DFT results

Compound & Symmetry & Case & Method & Remark & Result \\
\hline
Tl2TiCl2Br4 & C2/m & (110) surface, 11.5 Å film & DFT-HSE06 & - & computed Eg^dir 2.905 eV \\
CoPt5Ni4(110) & P4/mmm, No. 123 & 7.6 Å slab & DFT-PBEsol & - & work function 5.37 eV \\
Bi2Se2Te & - & nanosheet & DFT (LDA) & doubtful & CBM depth below vacuum 4.89 eV \\
SrZn2GeSi & I4mm, No. 107 & - & PET-OMAD-S (machine-learned potential) & without LO-TO splitting & maximum zone-center phonon frequency (no LO-TO splitting) 331 cm-1 \\
SiO2 & P6322, No. 182 & Cr_Si center, substituted fraction x = 1/12 & DFT-r2SCAN & - & net μ_spin per cell 2 μ_B; max. atomic spin moment ms 1.586 μ_B \\
Mg6VZnO8 & P4/mmm, No. 123 & v_Mg^× center (site 3 of 3), vs. pure elements, 32 atoms/cell & DFT-PBEsol & - & formation enthalpy 2.10 eV \\
InGaTe2(101) & I4/mcm, No. 140 & 10.4 Å slab & DFT-HSE06 & doubtful: it includes the strain energy of another functional's geometry & surface energy 0.32 J m⁻² \\
Bi3Te2S & P-3m1, No. 164 & W_Bi center (next to 3 S), 16.7% W-doped & optB88-vdW & doubtful: the moment doesn't fit the electron count, so bands are partly filled on this k-mesh & computed highest occupied to lowest unoccupied eigenvalue gap 0.000 eV \\
Zr5P2S4 & R-3m, No. 166 & C_P center, substituted fraction x = 1/6 & HSE06+D3(BJ) & - & density of states within about 0.4 eV of the Fermi energy 0.271 states/eV per atom \\
Ag2Al3 & P-3m1 & - & TM & - & density of states within about 0.4 eV of the Fermi energy 0.315 states/eV per atom \\
HfCoSi & Pnma & (001) surface, 7.0 Å film & DFT (LDA) & - & work function 3.99 eV \\
Li2PbMnCl6 & R-3 & - & BEEF-vdW & - & atomic volume 25.0 Å³/atom \\
ScPb2BiO6 & P21/c, No. 14 & - & PBEsol0 & - & computed max. energy gap near EF 2.996 eV; computed highest occupied to lowest unoccupied eigenvalue gap 2.996 eV \\
Cd5Se2Te3(100) & Imm2, No. 44 & 9.0 Å slab & DFT-r2SCAN & - & surface energy 0.29 J m⁻² \\
Cd3Sn3WO12 & R3, No. 146 & O_i^× center, periodic cell with 38 atoms & DD-PBE0 & - & computed max. energy gap near EF 3.589 eV; computed highest occupied to lowest unoccupied eigenvalue gap 3.589 eV \\
Fe6AlGaSi4 & P6/mmm, No. 191 & - & DFT-r2SCAN & - & E_f -0.19 eV/atom \\